First-principles data

- (100) monoclinic ordered Cd0.8Hg0.2O surface (space group C2/m, No. 12), 9.6 Å slab: r2SCAN+D3(BJ) electronic density of states near the Fermi level (within about 0.2 eV) 0.223 states/eV per atom